DFT results

SrLaCu3 (Cmcm) by DFT (r2SCAN) -> imaginary dielectric function ε<sub>2</sub> (interband only) at 3 eV 7.1, imaginary dielectric function ε<sub>2</sub> (interband only) at 5 eV 3.4
BaZn2In (R3m) by DFT (r2SCAN) -> imaginary dielectric function ε<sub>2</sub> (interband only) at 0.5 eV 44, imaginary dielectric function ε<sub>2</sub> (interband only) at 0.75 eV 50, imaginary dielectric function ε<sub>2</sub> (interband only) at 1 eV 24, imaginary dielectric function ε<sub>2</sub> (interband only) at 1.25 eV 22, imaginary dielectric function ε<sub>2</sub> (interband only) at 1.5 eV 16, imaginary dielectric function ε<sub>2</sub> (interband only) at 2 eV 5.9
LaFeSiN (P4/nmm) by DFT (r2SCAN) -> imaginary dielectric function ε<sub>2</sub> (interband only) at 0.5 eV 23, imaginary dielectric function ε<sub>2</sub> (interband only) at 0.75 eV 13, imaginary dielectric function ε<sub>2</sub> (interband only) at 1 eV 9.4, imaginary dielectric function ε<sub>2</sub> (interband only) at 1.25 eV 8.8, imaginary dielectric function ε<sub>2</sub> (interband only) at 1.5 eV 9.6, imaginary dielectric function ε<sub>2</sub> (interband only) at 2 eV 10
Ag4PoSe (Amm2) by DFT (r2SCAN) -> imaginary dielectric function ε<sub>2</sub> (interband only) at 0.5 eV 7.3, imaginary dielectric function ε<sub>2</sub> (interband only) at 0.75 eV 7.7, imaginary dielectric function ε<sub>2</sub> (interband only) at 1 eV 11, imaginary dielectric function ε<sub>2</sub> (interband only) at 1.25 eV 12, imaginary dielectric function ε<sub>2</sub> (interband only) at 1.5 eV 10, imaginary dielectric function ε<sub>2</sub> (interband only) at 2 eV 8.0
CrFeSb (F-43m) by DFT (r2SCAN) -> imaginary dielectric function ε<sub>2</sub> (interband only) at 3 eV 12, imaginary dielectric function ε<sub>2</sub> (interband only) at 5 eV 10
Sr<sub>5</sub>YS<sub>6</sub> (strontium yttrium sulfide) (C2/m, monoclinic) by r2SCAN+rVV10 -> imaginary dielectric function ε<sub>2</sub> (interband only) at 0.5 eV 1.5, imaginary dielectric function ε<sub>2</sub> (interband only) at 0.75 eV 0.37, imaginary dielectric function ε<sub>2</sub> (interband only) at 1 eV 0.12, imaginary dielectric function ε<sub>2</sub> (interband only) at 1.25 eV 0.05, imaginary dielectric function ε<sub>2</sub> (interband only) at 1.5 eV 0.14, imaginary dielectric function ε<sub>2</sub> (interband only) at 2 eV 0.16
WMnRu2 (Fm-3m) by DFT (r2SCAN) -> imaginary dielectric function ε<sub>2</sub> (interband only) at 0.5 eV 32, imaginary dielectric function ε<sub>2</sub> (interband only) at 0.75 eV 30, imaginary dielectric function ε<sub>2</sub> (interband only) at 1 eV 32, imaginary dielectric function ε<sub>2</sub> (interband only) at 1.25 eV 27, imaginary dielectric function ε<sub>2</sub> (interband only) at 1.5 eV 27, imaginary dielectric function ε<sub>2</sub> (interband only) at 2 eV 39
La<sub>4</sub>Bi<sub>3</sub>As (lanthanum bismuth arsenide) (Cmmm, orthorhombic) by r2SCAN+rVV10 -> imaginary dielectric function ε<sub>2</sub> (interband only) at 0.5 eV 6.1, imaginary dielectric function ε<sub>2</sub> (interband only) at 0.75 eV 12, imaginary dielectric function ε<sub>2</sub> (interband only) at 1 eV 12, imaginary dielectric function ε<sub>2</sub> (interband only) at 1.25 eV 12, imaginary dielectric function ε<sub>2</sub> (interband only) at 1.5 eV 12, imaginary dielectric function ε<sub>2</sub> (interband only) at 2 eV 8.2